DFT results

tetragonal Rh<sub>2</sub>MnSb | r²SCAN | lowest plasmon: 16.68 eV | width of hyperbolic range: 0.00 eV